Task: estimate the PBEsol on r2SCAN+rVV10 geometries result for a free-standing (-111) film of 6 cation layers cut from monoclinic (P21/c) ZrO2 (bare, doped with 2 Dy for Zr and 1 O vacancy per 44 Å² cell, dopants in the outermost cation layer) (remark: the same calculation in r2SCAN+rVV10 missed its lab check).
Answer: segregation energy from the film's middle (negative if favorable) -0.921 eV per Dy

Task: estimate the PBEsol on r2SCAN+rVV10 geometries result for a free-standing (001) film of 6 cation layers cut from polar orthorhombic (Pca21) Hf0.5Zr0.5O2 (polar axis c, Hf and Zr in alternate planes, 1×2 cell, with 2 × (OH⁻ added on the positive face and H⁺ added on the negative face), doped with 2 Dy for Hf and 1 O vacancy per 53 Å² cell, dopants in the outermost cation layer at the polarization's negative face) (remark: the same calculation in r2SCAN+rVV10 missed its lab check; includes a lasting rearrangement of the host; includes the doped film's leaving its phase with the dopants in the middle; includes a move of the O vacancy to the surface with the dopants in the middle).
Answer: segregation energy from the film's middle (negative if favorable) 0.009 eV per Dy